Simulation summary

Calculations on monoclinic C₆H₄N₁₀S₂Zn [C2/c] with r2SCAN+rVV10 yield a mean force-constant self-term for Zn of 189 N/m, a mean force-constant self-term for C of 835 N/m, a mean force-constant self-term for N of 650 N/m, a mean force-constant self-term for H of 229 N/m and a mean force-constant self-term for S of 232 N/m.
Calculations on Sr2Te3O8 [C2/c] with DFT-r2SCAN yield a mean force-constant self-term for Sr of 125 N/m, a mean force-constant self-term for Te of 488 N/m and a mean force-constant self-term for O of 203 N/m.
Calculations on LiSrAlF6 [P-31c] with DFT-r2SCAN yield a mean force-constant self-term for Li of 60 N/m, a mean force-constant self-term for Sr of 129 N/m, a mean force-constant self-term for Al of 403 N/m and a mean force-constant self-term for F of 132 N/m.
Calculations on triclinic CaAg₆F₁₂ [P1] with DFT-r2SCAN yield a mean force-constant self-term for Ag of 150 N/m, a mean force-constant self-term for Ca of 154 N/m and a mean force-constant self-term for F of 76 N/m.
Calculations on monoclinic Bi₃FeO₇ [P2₁] with r2SCAN+U yield a mean force-constant self-term for Bi of 256 N/m, a mean force-constant self-term for Fe of 192 N/m and a mean force-constant self-term for O of 148 N/m.
Calculations on inverse spinel NFO [Imma] with r2SCAN+U yield a mean force-constant self-term for Ni of 219 N/m, a mean force-constant self-term for Fe of 273 N/m and a mean force-constant self-term for O of 206 N/m.
Calculations on tetragonal SrAl₂Te₄ [P4/nbm] with r2SCAN+rVV10 yield a mean force-constant self-term for Sr of 43 N/m, a mean force-constant self-term for Al of 135 N/m and a mean force-constant self-term for Te of 100 N/m.
Calculations on monoclinic CaP₄O₁₁ [P2₁/c] with DFT-r2SCAN yield a mean force-constant self-term for Ca of 144 N/m, a mean force-constant self-term for P of 1046 N/m and a mean force-constant self-term for O of 409 N/m.
Calculations on rhombohedral bismuth scandate [R3c] with DFT-r2SCAN yield a mean force-constant self-term for Bi of 182 N/m, a mean force-constant self-term for Sc of 250 N/m and a mean force-constant self-term for O of 152 N/m.
With DFT-r2SCAN, we obtain for tetragonal BaBi₂Al₄O₁₂ [I4/m] a mean force-constant self-term for Ba of 64 N/m, a mean force-constant self-term for Bi of 528 N/m, a mean force-constant self-term for Al of 295 N/m and a mean force-constant self-term for O of 235 N/m.
Calculations on double perovskite La₂CoFeO₆ [R3̄] with r2SCAN+U yield a mean force-constant self-term for La of 172 N/m, a mean force-constant self-term for Co of 423 N/m, a mean force-constant self-term for Fe of 266 N/m and a mean force-constant self-term for O of 172 N/m.
With DFT-r2SCAN, we obtain for CCTO (CCTO) a mean force-constant self-term for Ca of 98 N/m, a mean force-constant self-term for Cu of 202 N/m, a mean force-constant self-term for Ti of 276 N/m and a mean force-constant self-term for O of 197 N/m.
With r2SCAN+rVV10, we obtain for orthorhombic Ag₃TaTe₂Se₂ [Cmm2] a mean force-constant self-term for Ag of 73 N/m, a mean force-constant self-term for Ta of 280 N/m, a mean force-constant self-term for Te of 128 N/m and a mean force-constant self-term for Se of 141 N/m.
Calculations on monoclinic Cs₂CeBr₄Cl₂ [C2/m] with r2SCAN+rVV10 yield a mean force-constant self-term for Cs of 20 N/m, a mean force-constant self-term for Ce of 210 N/m, a mean force-constant self-term for Br of 50 N/m and a mean force-constant self-term for Cl of 52 N/m.
With DFT-r2SCAN, we obtain for CaMg2CrN4 [Pmn21] a mean force-constant self-term for Ca of 135 N/m, a mean force-constant self-term for Mg of 165 N/m, a mean force-constant self-term for Cr of 706 N/m and a mean force-constant self-term for N of 263 N/m.
Calculations on monoclinic BaPt₂P₃ [P2₁/c] with DFT-r2SCAN yield a mean force-constant self-term for Ba of 52 N/m, a mean force-constant self-term for Pt of 216 N/m and a mean force-constant self-term for P of 229 N/m.
Calculations on tetragonal Ba₂CuUO₆ [I4/m] with DFT-r2SCAN yield a mean force-constant self-term for Ba of 83 N/m, a mean force-constant self-term for Cu of 174 N/m, a mean force-constant self-term for U of 674 N/m and a mean force-constant self-term for O of 140 N/m.
With r2SCAN+rVV10, we obtain for K2NaGaP2 [Ibam] a mean force-constant self-term for K of 31 N/m, a mean force-constant self-term for Na of 51 N/m, a mean force-constant self-term for Ga of 126 N/m and a mean force-constant self-term for P of 100 N/m.
Calculations on orthorhombic strontium yttrium oxide [Pnma] with DFT-r2SCAN yield a mean force-constant self-term for Sr of 115 N/m, a mean force-constant self-term for Y of 245 N/m and a mean force-constant self-term for O of 142 N/m.
With r2SCAN+U, we obtain for rhombohedral calcium manganate [R3̄] a mean force-constant self-term for Ca of 155 N/m, a mean force-constant self-term for Mn of 428 N/m and a mean force-constant self-term for O of 209 N/m.
Calculations on Pb2Bi2Se5 [P-3m1] with r2SCAN+rVV10 yield a mean force-constant self-term for Pb of 53 N/m, a mean force-constant self-term for Bi of 81 N/m and a mean force-constant self-term for Se of 68 N/m.
With DFT-r2SCAN, we obtain for double perovskite strontium aluminum tantalate [Fm3̄m] a mean force-constant self-term for Sr of 109 N/m, a mean force-constant self-term for Al of 285 N/m, a mean force-constant self-term for Ta of 563 N/m and a mean force-constant self-term for O of 220 N/m.
With r2SCAN+U, we obtain for monoclinic Ba₂Fe₂Ti₄O₁₃ [C2/m] a mean force-constant self-term for Ba of 92 N/m, a mean force-constant self-term for Fe of 254 N/m, a mean force-constant self-term for Ti of 368 N/m and a mean force-constant self-term for O of 196 N/m.
Calculations on LiSr2ReO6 [I4/m] with DFT-r2SCAN yield a mean force-constant self-term for Li of 51 N/m, a mean force-constant self-term for Sr of 95 N/m, a mean force-constant self-term for Re of 747 N/m and a mean force-constant self-term for O of 213 N/m.